r2SCAN gives Fe2Co2Pt3 [Cmmm, #65] a magnetisation of 1.42 T and a spin polarisation at Fermi level of -38 %.

r²SCAN+U gives Cs4Ca3PuCl12 [Im-3m, #229] a magnetisation of 0.11 T.

r2SCAN gives Ba13Ca3 [Amm2] a magnetisation of 0.007 T.

r2SCAN predicts that Co7Ir3 [Amm2, #38] has a magnetisation of 1.45 T and a spin polarisation at Fermi level of -50 %.